ST12 C was studied in r2SCAN, where its elastic constant C33 equals 922.3 GPa, its elastic constant C44 equals 488.2 GPa, its ν_VRH equals 0.062, its empirically estimated Vickers hardness equals 76.87 GPa, its isotropic aggregate VP equals 17.54 km s⁻¹ and its aggregate shear-wave velocity VS equals 11.98 km s⁻¹. As measured, C (diamond, Fd-3m) has a Poisson's ratio of 0.069, a Knoop hardness of 7000 kgf/mm² (298 K), a longitudinal speed of sound of 18000 m/s and a transverse speed of sound of 12.8 km/s. Within rev-vdW-DF2, TaZrSTe3 (P3m1) is found to have an elastic constant C33 of 42.58 GPa, an elastic constant C44 of 14.54 GPa and a ν_VRH of 0.238. Within PBEsol+D3, tetragonal Cl₆GeK₂ (I4/m, #87) (remark: doubtful) is found to have an elastic constant C33 of 31.89 GPa, an elastic constant C44 of 14.68 GPa, a ν_VRH of 0.281, an isotropic aggregate VP of 3.712 km s⁻¹, an aggregate shear-wave velocity VS of 2.048 km s⁻¹ and a ΘD (elastic) of 232.5 K. SnGe4SiN8 (I-4) was studied in r2SCAN, where its elastic constant C33 equals 276.8 GPa, its elastic constant C44 equals 138.0 GPa, its ν_VRH equals 0.289, its empirically estimated Vickers hardness equals 14.88 GPa, its isotropic aggregate VP equals 7.697 km s⁻¹ and its aggregate shear-wave velocity VS equals 4.191 km s⁻¹. Within HSE06, tetragonal Y₂Pb intermetallic (P4/nmm, #129) (on the lattice of Y2Sb) is found to have an elastic constant C33 of 163.7 GPa, an elastic constant C44 of 39.52 GPa, a ν_VRH of 0.254, an isotropic aggregate VP of 4.104 km s⁻¹, an aggregate shear-wave velocity VS of 2.356 km s⁻¹ and a ΘD (elastic) of 256.1 K. trigonal rubidium indium bismuth hydride (RbInBiH) (P3m1, #156) was studied in LDA, where its elastic constant C33 equals 23.42 GPa, its elastic constant C44 equals 15.55 GPa, its ν_VRH equals 0.253, its isotropic aggregate VP equals 2.711 km s⁻¹, its aggregate shear-wave velocity VS equals 1.560 km s⁻¹ and its ΘD (elastic) equals 168.6 K. Within PBEsol, Ti5WMn4 (P4/mmm) is found to have an elastic constant C33 of 293.9 GPa, an elastic constant C44 of 47.07 GPa, a ν_VRH of 0.374, an isotropic aggregate VP of 5.838 km s⁻¹, an aggregate shear-wave velocity VS of 2.615 km s⁻¹ and a ΘD (elastic) of 370.9 K. hexagonal Al₃CuNiPtZr₃ (P6̄, #174) was studied in HSE06, where its elastic constant C33 equals 177.1 GPa, its elastic constant C44 equals 101.9 GPa, its ν_VRH equals 0.300, its isotropic aggregate VP equals 5.634 km s⁻¹, its aggregate shear-wave velocity VS equals 3.012 km s⁻¹ and its ΘD (elastic) equals 392.1 K.